Crystal; Case; Theory; Remark; Result
bond cleavage in CH3CH2I* yielding CH2CH2I* and H* on the (0001) facet of Ru after preadsorption of 1.9 C5H4Et per nm²; cell cross-section 1.59 nm^2; optB88-vdW//rev-vdW-DF2; "the same calculation in rev-vdW-DF2 missed its lab check on clean surfaces' barriers; the saddle is mainly another motion than the bond's breaking; a reactant or product has no intact minimum; further bonds break past the saddle"; forward activation barrier from the adsorbed reactant 0.06 eV
Ta(CH3C(CH2)CH3)Br4 adsorbate on the Al-terminated Al3Ta(110) slab; -; r2SCAN+rVV10//rev-vdW-DF2; the same calculation in rev-vdW-DF2 missed its lab check; energy of formation from Ta(s), HBr(g), CH4(g) and H2(g) -2.08 eV